Calculated properties

HSE06//r²SCAN+rVV10 run on initially adsorbate-free Si(111)-(2×2) with adatoms and rest atoms, bearing 3.9 adsorbed HBr per nm², lateral cell area of 1.53 nm² (remark: a rebuilt layer, which a real surface needn't reach; r2SCAN+rVV10 missed its lab check on level shifts) finished: vacuum-referenced VBM of the slab's upper half = -5.74 eV, E_CBM − E_vac for the slab's top half = -4.08 eV
HSE06//r²SCAN+rVV10 run on restructured α-cristobalite-phase SiO2(101) with NH2 present, after adsorbing 4.9 HF per square nanometre, lateral cell area of 1.63 nm² (remark: the surface is metastable, as it has a lower form) finished: vacuum-referenced VBM of the slab's upper half = -7.02 eV, E_CBM − E_vac for the slab's top half = -0.64 eV
r²SCAN+rVV10 run on initially bare 4H-SiC(11-20), after adsorbing 3.7 HBr per nm², 1.07 nm² cell (remark: this method missed its lab check on level shifts) finished: vacuum-referenced VBM of the slab's upper half = -6.22 eV, E_CBM − E_vac for the slab's top half = -4.28 eV